Calculated properties

clean TiN(100) surface, one impact of a neutral 50 eV Ar atom, impacting along the normal, in-plane distances 1.08 Å from the uppermost N and 1.12 Å from Ti 0.2 Å below the top, at 0 K by r2SCAN molecular dynamics (remark: one trajectory, not a mean) → total kinetic energy of the atoms remaining at the end of the 370 fs trajectory 9.15 eV, final potential energy gain after 370 fs 14.91 eV, time-integrated power lost through damping to the surrounding solid at the end of the 370 fs trajectory 18.40 eV